{"formula": "orthorhombic ZnGeN2", "sg": "Pna21", "case": "Cu substituting for Zn, 1 in 8", "xc": "r²SCAN", "a-axis length [Å]": 5.417, "unit-cell parameter b [Å]": 6.447, "unit cell dimension c [Å]": 5.190, "average bond length at the dopant site (4 nearest neighbors) [Å]": 2.034, "volume change per atom [%]": -0.158}
{"formula": "lanthanum palladium silicide La2Pd3Si3", "sg": "Pmmn", "case": "Ag substitutional on Pd (site 1 of 3), on 1 of 12 sublattice sites", "xc": "PET-MAD-S 1.6 (machine-learned potential)", "substitutional energy [eV]": 1.3}
{"formula": "Ru-Rh compound Ru4Rh3", "sg": "P63/m", "case": "neutral antisite Rh on the Ru sublattice (next to 5 Rh and 7 Ru), 28-atom supercell", "xc": "GGA-PBEsol", "density of states within about 0.4 eV of the Fermi energy [states/eV per atom]": 1.062}
{"formula": "manganese titanium vanadium sulfide MnTiVS4", "sg": "Cm", "case": "(0 1 0) surface, film thickness 4.9 Å", "xc": "r²SCAN", "net magnetic moment μ [Bohr magnetons per atom]": 1.0}
{"formula": "Sr4NbSb3O14", "sg": "Cm", "xc": "GGA-PBEsol", "remark": "doubtful: the cell and its end members may not have kept one structure", "enthalpy of mixing ΔH_mix from the Cmc21 end members Sr2Nb2O7 and Sr2Sb2O7 [meV per atom]": -6.744}
{"formula": "Si7C5", "sg": "Pm", "case": "neutral C-site vacancy (site 5 of 5), 24-atom supercell", "xc": "GGA-PBEsol", "density of states within about 0.4 eV of the Fermi energy [states/eV per atom]": 0.201}
{"formula": "titanium molybdenum tantalum sulfide TiMo2TaS8", "sg": "P-6m2", "case": "neutral antisite Ta on the Mo sublattice, 36-atom simulation cell, with respect to the elemental phases", "xc": "vdW-DF2", "remark": "doubtful: it includes the strain energy of another functional's geometry", "formation energy [eV]": -0.5}
{"formula": "ordered Pb2Sn0.5Ge0.5Br6", "sg": "C2/m", "xc": "r2SCAN+rVV10", "remark": "doubtful: the cell and its end members may not have kept one structure", "enthalpy of mixing ΔH_mix from the R-3m end members Pb2SnBr6 and Pb2GeBr6 [meV per atom]": -0.768}
{"formula": "B4PAsSb2", "sg": "R3m", "case": "(11-20) surface, 8.7 Å film", "xc": "LDA", "remark": "doubtful: it includes the strain energy of another functional's geometry", "surface energy σ [J m⁻²]": 1.5}
{"formula": "Pb8Se3Te4S", "sg": "Pm", "xc": "HSE", "remark": "doubtful: it includes the strain energy of another functional's geometry", "enthalpy of mixing ΔH_mix from the P2/m end members Pb8Se3Te5 and Pb8Se3S5 [meV per atom]": 8.861}
{"formula": "Pd-Au-In compound Pd6Au5In", "sg": "Immm", "xc": "PET-OMat-S (machine-learned potential)", "K_0 [GPa]": 142}
{"formula": "ordered Pd4Te0.5Se0.5", "sg": "C2", "xc": "PET-OMAD-S (machine-learned potential)", "E_f [eV/atom]": -0.1}
{"formula": "Zr2TiGeO8", "sg": "C222", "case": "neutral native Ti interstitial, 48-atom supercell", "xc": "DD-r2SCANH", "remark": "doubtful: the run may have ended in a false, metastable or unconverged electronic or spin state", "computed widest gap in the density of states around E_F [eV]": 1.452, "computed energy gap between occupied and unoccupied states [eV]": 0.000, "largest single-site spin moment (m_max) [Bohr magnetons]": 0.462}
{"formula": "Zn3WN4", "sg": "Pmn21", "case": "Bi substituting for Zn (site 2 of 2), 1 in 12", "xc": "GGA-PBEsol", "net spin magnetization integrated over the cell [Bohr magnetons]": 0.973, "largest single-site spin moment (m_max) [Bohr magnetons]": 0.103}
{"formula": "Cr-Cu-Al compound CrCuAl", "sg": "P4/nmm", "case": "neutral Cu-site vacancy, 24-atom supercell", "xc": "r²SCAN", "average outward breathing displacement of the defect's nearest neighbours [Å]": -0.038, "maximum host-atom displacement [Å]": 0.089}
{"formula": "Li4SeO5(0 0 1) surface", "sg": "C2/c", "case": "film thickness 7.8 Å", "xc": "HSE", "E_vac − E_VBM [eV]": 6.6}
{"formula": "ordered VW0.5Mo0.5Si4", "sg": "P2/m", "case": "Ti substitutional on vanadium (site 2 of 2), on 1 of 4 sublattice sites", "xc": "PET-OMat-S (machine-learned potential)", "substitutional energy [eV]": 0.1}
{"formula": "Sr2RhGa", "sg": "R3m", "case": "(11-20) surface, 8.6 Å film", "xc": "r²SCAN", "mean nearest-neighbour distance [Å]": 2.727, "slab thickness d between the centres of the outermost atoms [Å]": 6.572, "shortest interatomic distance [Å]": 2.376}
{"formula": "molybdenum platinum carbide Mo2PtC", "sg": "P-3m1", "xc": "GGA-PBEsol", "density of states within about 0.4 eV of the Fermi energy [states/eV per atom]": 0.698}
{"formula": "TaZn8", "sg": "I4/mmm", "case": "(100) surface, 16.3 Å film", "xc": "MS-B86bl", "remark": "doubtful: it includes the strain energy of another functional's geometry", "surface energy σ [J m⁻²]": 0.8}
{"formula": "Sc5P4O", "sg": "I4", "case": "La substituting for Sc (13-fold site), 1 in 15", "xc": "GGA-PBEsol", "density of states within about 0.4 eV of the Fermi energy [states/eV per atom]": 0.221}
{"formula": "Ti-Ni-Ag compound TiNiAg", "sg": "I4mm", "xc": "r²SCAN", "E_f [eV/atom]": -0.2}
{"formula": "cesium lead fluoride Cs2PbF6", "sg": "P-3m1", "xc": "r²SCAN", "computed energy band gap [eV]": 4.5}
{"formula": "CdZn2STe2(11-20) surface", "sg": "P3m1", "case": "film thickness 6.4 Å", "xc": "r²SCAN", "surface energy σ [J m⁻²]": 0.4}
{"formula": "TaNb14Mo", "sg": "P4/mmm", "case": "neutral Nb vacancy (site 4 of 5), 32-atom cell, from the pure elements", "xc": "r2SCAN+SOC", "remark": "doubtful: it includes the strain energy of another functional's geometry", "formation energy [eV]": 2.5}
{"formula": "ordered In0.2Ga0.8P0.2As0.8(1 0 0) surface", "sg": "Imm2", "case": "film thickness 8.1 Å", "xc": "TASK", "E_vac − E_VBM [eV]": 5.1}
{"formula": "titanium chromium nitride Ti5Cr3N8", "sg": "P4mm", "xc": "MACE-MPA-0 (machine-learned potential)", "E_f [eV/atom]": -1.3}
{"formula": "Pd-Sn compound Pd5Sn", "sg": "R32", "xc": "HISS+SOC", "atomic volume [Å³ per atom]": 16}
{"formula": "Si5C", "sg": "Cm", "case": "Sb substituting for Si (site 5 of 10), 10% Sb", "xc": "r2SCAN-L", "density of states within about 0.4 eV of the Fermi energy [states/eV per atom]": 0.199}
{"formula": "Hf-Zr-Rh compound Hf2Zr3Rh3", "sg": "Immm", "case": "(1 0 0) surface, film thickness 8.5 Å", "xc": "MS-PBEl", "work function φ [eV]": 3.7}
{"formula": "Zr-Ir-Pd-Al compound ZrIrPdAl", "sg": "F-43m", "case": "Ta substitutional on Zr, on 1 of 8 sublattice sites", "xc": "r²SCAN", "a-axis length [Å]": 6.366, "average bond length at the dopant site (8 nearest neighbors) [Å]": 2.687, "volume change per atom [%]": -0.502}
{"formula": "CrB-type YSi", "sg": "Cmcm", "case": "(001) surface, 22.8 Å film", "xc": "r²SCAN", "surface energy σ [J m⁻²]": 1.2}